First-principles data

## Rb4SSe (R-3m)
r2SCAN+rVV10 results
formation energy per atom: -1.27 eV/atom

## Nb6RhPt (Pm-3)
DFT (r2SCAN) results
longitudinal wave speed c_L in a polycrystal: 5.707 km s⁻¹
polycrystalline transverse sound velocity: 2.967 km s⁻¹
θ_D from the mean sound velocity: 383.4 K

## ScZrTaO6 (P42nm), -1.2% biaxial strain in the (001) plane
hybrid DFT (HSE06) results
calculated band-gap energy: 5.02 eV

## orthorhombic B₅N₃PAs (Imm2, #44), under biaxial strain of +4.5% in the (100) plane
DFT (r2SCAN) results
volume: 9.0 Å3/atom

## rhombohedral VFe₄AlGe₂ (R3̄m, #166)
DFT (r2SCAN) results
minimum optical phonon frequency ω_min at the Γ point (imaginary modes negative): 173.2 cm^-1

## monoclinic GaAl₃N₃As (Cm, #8)
DFT (r2SCAN) results
volume: 13.3 Å3/atom

## cubic Sr₄Ag (Pm3̄m, #221)
vdW-DF2 results
minimum optical phonon frequency ω_min at the Γ point (imaginary modes negative): 37.24 cm^-1

## α-KrF₂, at p = 6 GPa
HISS results
calculated lowest direct band-gap energy E_dir: 6.241 eV